{"formula": "niobium molybdenum carbide (Nb2Mo2C3)", "sg": "C2/m", "case": "Ti_Nb, sublattice concentration 1/8", "xc": "hybrid DFT (HSE06)", "energy of substitution [eV]": -0.87}
{"formula": "cesium rubidium bromide (CsRb4Br5)", "sg": "Immm", "case": "Ba_Rb (site 2 of 2), sublattice concentration 1/12", "xc": "DFT (r2SCAN)", "energy of substitution [eV]": 0.78}
{"formula": "Y2AuCuSi2", "sg": "P-6m2", "case": "Ni substituting for Cu, 1 in 4", "xc": "r2SCAN+rVV10", "energy of substitution [eV]": -0.34}
{"formula": "GeSbTe3", "case": "P substituting for Sb in a sheet, 1 in 8", "xc": "DFT (r2SCAN)", "energy of substitution [eV]": 0.90}
{"formula": "lacroixite (NaAlPO4F)", "case": "Si_P, sublattice concentration 1/4", "xc": "MS1", "remark": "doubtful: it includes the strain energy of another functional's geometry", "energy of substitution [eV]": 1.42}
{"formula": "Sr-Ag-Al compound SrAg3Al2", "sg": "P6/mmm", "case": "Mg_Ag, sublattice concentration 1/18", "xc": "PET-OMAD-S (machine-learned potential)", "energy of substitution [eV]": 0.25}
{"formula": "Pd-Cu-Sn compound PdCuSn4", "sg": "Fmmm", "case": "Cd_Cu, sublattice concentration 1/4", "xc": "PET-MAD-S 1.6 (machine-learned potential)", "energy of substitution [eV]": 0.11}
{"formula": "ScFe4Ga", "sg": "F-43m", "case": "Hf substituting for Sc, 1 in 4", "xc": "DFT (PBEsol)", "energy of substitution [eV]": -0.32}
{"formula": "TiPt2Se3Te3", "sg": "P3m1", "case": "Br_Te (site 3 of 3), sublattice concentration 1/12", "xc": "r2SCAN+rVV10", "remark": "doubtful: it includes the strain energy of another functional's geometry", "energy of substitution [eV]": 0.08}
{"formula": "K-Mg-Cd-Sn compound K4MgCdSn2", "sg": "P-6m2", "case": "Sr_K (next to 4 K, 3 Mg and 4 Sn), sublattice concentration 1/16", "xc": "AM05", "remark": "doubtful: it includes the strain energy of another functional's geometry", "energy of substitution [eV]": -0.55}
{"formula": "Zr5S2Se8", "sg": "P-1", "case": "Bi_S, sublattice concentration 1/4", "xc": "DFT (r2SCAN)", "remark": "doubtful: it includes the strain energy of another functional's geometry", "energy of substitution [eV]": 3.34}
{"formula": "Ca3SiO", "sg": "Imma", "case": "S_O, sublattice concentration 1/6", "xc": "DFT (r2SCAN)", "energy of substitution [eV]": 3.35}
{"formula": "CuBC4N4", "sg": "P-43m", "case": "Hf substituting for Cu, 1 in 4", "xc": "DFT (r2SCAN)", "energy of substitution [eV]": 0.68}
{"formula": "Ta3MoN4", "sg": "P2/m", "case": "C substituting for N (next to 1 Mo and 5 Ta), 1 in 16", "xc": "MS-PBEl", "remark": "doubtful: it includes the strain energy of another functional's geometry", "energy of substitution [eV]": 0.90}
{"formula": "scandium nickel boride (Sc2Ni6B)", "sg": "Fm-3m", "case": "C_B, sublattice concentration 1/4", "xc": "PET-OMat-S (machine-learned potential)", "energy of substitution [eV]": 1.14}
{"formula": "Al2PBi", "sg": "I-42d", "case": "C_P, sublattice concentration 1/8", "xc": "DFT (r2SCAN)", "energy of substitution [eV]": 2.21}
{"formula": "WMoS2Te2", "sg": "R3m", "case": "N_S (next to 3 Mo), sublattice concentration 1/8", "xc": "DFT (PBEsol)", "remark": "doubtful: it includes the strain energy of another functional's geometry", "energy of substitution [eV]": 1.63}
{"formula": "Y3Pd2Zn", "sg": "P4/mmm", "case": "Co substituting for Pd, 1 in 8", "xc": "DFT (PBEsol)", "energy of substitution [eV]": 1.58}
{"formula": "BaScAgS2Se", "sg": "Cmcm", "case": "Mg_Ag, sublattice concentration 1/6", "xc": "DFT (r2SCAN)", "remark": "doubtful", "energy of substitution [eV]": -1.42}
{"formula": "InAl4PAs4", "sg": "R3m", "case": "Se_As (site 3 of 4), sublattice concentration 1/16", "xc": "DFT (PBEsol)", "energy of substitution [eV]": 0.24}
{"formula": "Sc2GeTe4", "sg": "C2/m", "case": "Al_Ge, sublattice concentration 1/5", "xc": "hybrid DFT (HSE06)", "remark": "doubtful: it includes the strain energy of another functional's geometry", "energy of substitution [eV]": -0.13}
{"formula": "yttrium gold silicide (YAu2Si2)", "sg": "I4/mmm", "case": "Ge_Si, sublattice concentration 1/10", "xc": "DFT (LDA)", "remark": "doubtful: it includes the strain energy of another functional's geometry", "energy of substitution [eV]": 0.34}
{"formula": "Sn2Ge7Si7", "sg": "Pm", "case": "P_Sn (next to 3 Ge and 1 Si), sublattice concentration 1/4", "xc": "DFT (LDA)", "remark": "doubtful: it includes the strain energy of another functional's geometry", "energy of substitution [eV]": 0.09}
{"formula": "hafnium tantalum aluminum carbide (Hf3TaAl2C2)", "sg": "P3m1", "case": "Zr_Hf (site 2 of 3), sublattice concentration 1/12", "xc": "r2SCAN+SOC", "remark": "doubtful: it includes the strain energy of another functional's geometry", "energy of substitution [eV]": 0.09}